Simulation summary

bismuth molybdenum oxide Bi₁₀Mo₃O₂₄ (C2), Fe interstitial (Feᵢ)
functional: r2SCAN, against HSE06's band edges
donor energy level below the bottom of the conduction band: 0.79 eV
energy separation between the deepest defect level and the nearest band edge: 1.67 eV